Computed values

DFT-r2SCAN gives the Ga2NTi6(0001) surface (#164) a surface energy σ of 2.00 J/m^2.